Computed values

| Crystal | System | Functional | Remark | Result |
|---|---|---|---|---|
| H⁺ attached to O at the 180° (110) DW in polar o-phase Hf0.5Zr0.5O2 (Pca2_1) | tetragonal pattern reversed across the wall, polar layers in register, cations ordered plane by plane alternating along c, charge +1, defect at (0.25, 0.75, 0.25) of the non-polar parent's unit cell, O on a 3-fold site, 74 Å² of wall per defect, wall moves with O crossing the cation plane | HSE06 on r2SCAN+rVV10 geometries | not checked against measurements; depends on the cell's width; uncorrected for its images' field, which can attract the wall | Ea for the wall step through the defect, easier direction 0.204 eV; ΔE‡ of the domain-wall step through the defect, harder direction 0.309 eV; maximum cumulative energy rise as the domain wall passes the defect, easier direction 0.440 eV; overall energy barrier for the domain wall to pass the defect, harder direction 0.440 eV |
| P dopant on the N sublattice at the (21-30)-plane 180° domain wall in wurtzite GaN | IDB* inversion domain boundary, kinks every 2½ unit cells, wall step by motion of these kinks, defect charge 0, 1 defect per 87 Å² of wall | LDA on r2SCAN+rVV10 geometries | not checked against measurements | Ea for the wall step through the defect, easier direction 0.974 eV; ΔE‡ of the domain-wall step through the defect, harder direction 0.981 eV; maximum cumulative energy rise as the domain wall passes the defect, easier direction 1.282 eV; overall energy barrier for the domain wall to pass the defect, harder direction 1.310 eV; barrier to domain-wall motion in the defect-free reference, same wall area 1.146 eV |
| Al-doped 180° (010) domain wall (Al on the Hf site) in the polar orthorhombic Pca2_1 phase of HfO2 | tetragonal pattern retained, polar layers in registry, +1% biaxial strain perpendicular to the polar axis, charge state -1, defect at fractional (0, 0, 0) of the non-polar parent, 53 Å² of wall area per defect, wall motion with oxygen remaining inside its cation tetrahedron | HSE06 on r2SCAN+rVV10 geometries | not checked against measurements; uncorrected for its images' field, which can attract the wall | Ea for the wall step through the defect, easier direction 0.035 eV; ΔE‡ of the domain-wall step through the defect, harder direction 0.329 eV; maximum cumulative energy rise as the domain wall passes the defect, easier direction 0.864 eV; overall energy barrier for the domain wall to pass the defect, harder direction 0.865 eV |